Calculated properties

Task: estimate the r2SCAN+U result for CeThBr7 (space group R3m, rhombohedral).
Answer: V/N 32.9 Å³/atom